Calculated properties

[rev-vdW-DF2] the reaction Pt(CH3)2(CO)2* → Pt(CH3)(CO)2* + CH3* on Si-terminated PtSi(011) (axes b < a < c) precovered with 2.5 H per nm², 1.58 nm² cell: TS Pt···C distance (bond cleavage) = 2.38 Å, magnitude of the imaginary frequency at the transition state in the rigid-slab approximation = 24 1/cm, net atomic Bader charges summed over the adsorbate in the transition state = -1.03 e, ZPE(TS) − ZPE(reactant state) = -0.03 eV